1. monoclinic SrCa5Sb4 (#12): r²SCAN+rVV10 electron density of states mass 1.1 m_e, effective density of conduction states at 300 K 2.8e+19 per cm³, distance to the next conduction band 0.40 eV, hole mass 0.50 m_e, hole density of states mass 0.98 m_e, effective density of valence states at 300 K 2.4e+19 per cm³
2. tetragonal Ba2Pt4CuIn3 (#115): r2SCAN states at the Fermi level 0.48 per eV per atom
3. monoclinic FrTl4F5 (#12): r2SCAN mean Bader charge (Fr) 0.90 e, mean Bader charge (Tl) 0.82 e, mean Bader charge (F) -0.84 e
4. tetragonal ZnMnIn4Se8 (#81): r²SCAN+rVV10 mean electron mass 0.18 electron masses
5. Rb2NaLiSe2 (Ibam): r²SCAN+SOC r2SCAN gap with the coupling 2.72 eV
6. tetragonal La2Ni3CuSi4 (#115): r2SCAN plasma frequency 4.56 eV, rms Fermi velocity 5.38 ×10⁵ m/s, resistivity times mean free path 13.0 ×10⁻¹⁶ Ω m², lowest plasma frequency 3.45 eV, highest plasma frequency 5.02 eV, resistivity times mean free path along best axis 10.8 ×10⁻¹⁶ Ω m²
7. NaCaScCl6 (P-31c): r²SCAN+SOC r2SCAN gap with the coupling 4.34 eV
8. Ba4CuRe2O12 (C2/m): r²SCAN+SOC orbital moments (spins along [−0.27 0 1], Cu) 0.032 μB, orbital moments (spins along b, Cu) 0.033 μB
9. monoclinic Y6Pt2Te3S (#12): r²SCAN+rVV10 mean Bader basin volume (Y) 16.0 Å³, mean Bader basin volume (Pt) 36.0 Å³, mean Bader basin volume (Te) 39.9 Å³, mean Bader basin volume (S) 29.3 Å³
10. orthorhombic BaNiPtAl5 (#44): r2SCAN (remark: metallic, and in good metals electrons carry most of the heat) bulk over shear modulus 1.39, longitudinal sound speed 5.09 km/s, transverse sound speed 3.08 km/s, mean sound speed 3.41 km/s, Debye temperature 379 K, minimum lattice thermal conductivity 0.87 W/(m K)
11. cubic La4RuIn (#216): r2SCAN electrons outside the atoms per formula unit 0.05
12. triclinic Rb2HgBe2Br6 (#2): r²SCAN+rVV10 shifted to the HSE06 gap refractive index at long wavelengths 1.78, electronic permittivity 3.17, refractive index at 589 nm 1.82, birefringence at long wavelengths 0.034, birefringence at 589 nm 0.037, Abbe number 29
13. monoclinic PrYCl3 (#12): r²SCAN+rVV10 electron density of states mass 4.8 m_e, effective density of conduction states at 300 K 2.6e+20 per cm³, distance to the next conduction band 0.04 eV, hole mass 2.2 m_e, hole density of states mass 5.2 m_e, effective density of valence states at 300 K 3e+20 per cm³
14. orthorhombic NaPbIn2Br5 (#36): r²SCAN+rVV10 electrons per atom (filled shells, Br 4p) 5.4, band centre from the valence band top (filled shells, Br 4p) -2.52 eV
15. CaYPtAu (Amm2): r2SCAN reflectance (450 nm) 46 %, reflectance (550 nm) 44 %, reflectance (633 nm) 44 %, reflectance (650 nm) 48 %
16. tetragonal Cr2Pt9Ag (#123): r2SCAN electrons per atom (filled shells, Cr 3d) 4.9, band centre from the Fermi level (filled shells, Cr 3d) -2.21 eV, electrons per atom (filled shells, Pt 5d) 9.0, band centre from the Fermi level (filled shells, Pt 5d) -3.46 eV, electrons per atom (filled shells, Ag 4d) 9.8, band centre from the Fermi level (filled shells, Ag 4d) -4.48 eV
17. cubic InVF6 (#225): HSE06 sizes of the largest moments within atomic spheres (V) 1.55 μB
18. monoclinic Sr2Ru2Ge2C (#12): r2SCAN electrons per atom (filled shells, Ru 4d) 7.4, band centre from the Fermi level (filled shells, Ru 4d) -2.82 eV, electrons per atom (filled shells, Ge 4s) 1.6, band centre from the Fermi level (filled shells, Ge 4s) -8.73 eV, electrons per atom (filled shells, Ge 4p) 3.1, band centre from the Fermi level (filled shells, Ge 4p) -2.68 eV
19. Y3RhAu (P21/c): r2SCAN energy of formation -0.76 eV per atom
20. orthorhombic Ba2Ac2S5 (#64): r²SCAN+rVV10 distance to the next valence band 0.00 eV
21. YPtCuSi2 (I-4m2): r2SCAN absorption of a small sphere in water (400 to 700 nm) 18 μm²/μm³, absorption of a small sphere in water (700 to 1350 nm) 7.1 μm²/μm³
22. cubic NaPrTe2 (#227): r²SCAN+rVV10 bulk modulus 33 GPa
23. monoclinic Cr2P5O16 (#13): r²SCAN+U elastic constant (C11) 110 GPa, elastic constant (C12) 20.3 GPa, elastic constant (C13) -2.6 GPa, elastic constant (C22) 105 GPa, elastic constant (C23) 9.1 GPa, elastic constant (C33) 147 GPa
24. hexagonal Nb4AuC2O (#187): r2SCAN volume 13.2 Å³ per atom